First-principles data

When As–Se glass (47 at.% As and 53 at.% Se) is calculated with r2SCAN+rVV10 (remark: a learned potential made the glass), the electronic dielectric constant is 8.37 and the static dielectric constant is 11.6.
We ran r2SCAN+rVV10 on amorphous In58Ga24Mg18 oxide (remark: a learned potential made the glass) and found that its electronic dielectric constant is 4.06 and its static dielectric constant is 15.0.
When hafnium aluminum oxide glass (Al/(Hf+Al) = 0.05) is calculated with r2SCAN+rVV10 (remark: a learned potential made the glass), the electronic dielectric constant is 4.30 and the static dielectric constant is 19.2.
When amorphous Ba37Zr32La31 oxide is calculated with r2SCAN+rVV10 (remark: a learned potential made the glass), the electronic dielectric constant is 3.95 and the static dielectric constant is 20.6.
We ran r2SCAN+rVV10 on niobium lanthanum tantalum silicon oxide glass (La/(Nb+La+Ta+Si) = 0.08, Ta/(Nb+La+Ta+Si) = 0.08, Si/(Nb+La+Ta+Si) = 0.06) (remark: a learned potential made the glass) and found that its electronic dielectric constant is 4.29 and its static dielectric constant is 21.7.
When amorphous Hf36Sc26Zr23Al15 oxide is calculated with r2SCAN+rVV10 (remark: a learned potential made the glass), the electronic dielectric constant is 4.32 and the static dielectric constant is 20.2.
When ZnSiO$_{x}$ glass (Zn:Si = 75:25) is calculated with r2SCAN+rVV10 (remark: a learned potential made the glass), the electronic dielectric constant is 3.34 and the static dielectric constant is 10.4.
We ran r2SCAN+rVV10 on In–Ge–Te glass (20 at.% In, 17 at.% Ge and 63 at.% Te) (remark: a learned potential made the glass) and found that its electronic dielectric constant is 14.7 and its static dielectric constant is 28.6.
We ran r2SCAN+rVV10 on silicon germanium oxide glass (Ge/(Si+Ge) = 0.27) (remark: a learned potential made the glass; the cells have voids) and found that its electronic dielectric constant is 2.22 and its static dielectric constant is 4.10.
We ran r2SCAN+rVV10 on Si–Te glass (28 at.% Si and 72 at.% Te) (remark: a learned potential made the glass) and found that its electronic dielectric constant is 8.91 and its static dielectric constant is 12.4.
When amorphous Sn45Si29Ga26 oxide is calculated with r2SCAN+rVV10 (remark: a learned potential made the glass), the electronic dielectric constant is 3.34 and the static dielectric constant is 10.0.
When TaYAlO$_{x}$ glass (Ta:Y:Al = 59:22:19) is calculated with r2SCAN+rVV10 (remark: a learned potential made the glass), the electronic dielectric constant is 3.98 and the static dielectric constant is 17.3.
When LaTiAlHfO$_{x}$ glass (La:Ti:Al:Hf = 59:28:8:5) is calculated with r2SCAN+rVV10 (remark: a learned potential made the glass), the electronic dielectric constant is 4.37 and the static dielectric constant is 23.8.
When Ag–Si–Sb–Se glass (24 at.% Ag, 10 at.% Si, 13 at.% Sb and 53 at.% Se) is calculated with r2SCAN+rVV10 (remark: a learned potential made the glass), the electronic dielectric constant is 9.72 and the static dielectric constant is 20.5.
We ran r2SCAN+rVV10 on amorphous Hf46Al38Si16 oxide (remark: a learned potential made the glass) and found that its electronic dielectric constant is 3.54 and its static dielectric constant is 12.7.
We ran r2SCAN+rVV10 on hafnium germanium oxide glass (Ge/(Hf+Ge) = 0.26) (remark: a learned potential made the glass) and found that its electronic dielectric constant is 4.08 and its static dielectric constant is 16.9.
We ran r2SCAN+rVV10 on silicon lanthanum oxide glass (La/(Si+La) = 0.09) (remark: a learned potential made the glass; the cells have voids) and found that its electronic dielectric constant is 2.36 and its static dielectric constant is 5.30.
When TiZrTaO$_{x}$ glass (Ti:Zr:Ta = 67:20:13) is calculated with r2SCAN+rVV10 (remark: a learned potential made the glass), the electronic dielectric constant is 5.26 and the static dielectric constant is 26.7.
When amorphous Sn58In42 oxide is calculated with r2SCAN+rVV10 (remark: a learned potential made the glass), the electronic dielectric constant is 4.36 and the static dielectric constant is 14.9.
We ran r2SCAN+rVV10 on silicon calcium oxide glass (Ca/(Si+Ca) = 0.05) (remark: a learned potential made the glass) and found that its electronic dielectric constant is 2.22 and its static dielectric constant is 4.30.
We ran r2SCAN+rVV10 on Ge–Se–S glass (26 at.% Ge, 52 at.% Se and 22 at.% S) (remark: a learned potential made the glass) and found that its electronic dielectric constant is 5.52 and its static dielectric constant is 7.24.
We ran r2SCAN+rVV10 on amorphous Sn59Mg21Si20 oxide (remark: a learned potential made the glass) and found that its electronic dielectric constant is 3.56 and its static dielectric constant is 11.8.
We ran r2SCAN+rVV10 on amorphous Si54H46 at 1.951 g/cm³ (remark: a learned potential made the glass) and found that its electronic dielectric constant is 8.62 and its static dielectric constant is 10.6.
When amorphous Zr82La18 oxynitride with 42% N is calculated with r2SCAN+rVV10 (remark: a learned potential made the glass), the electronic dielectric constant is 6.04 and the static dielectric constant is 28.7.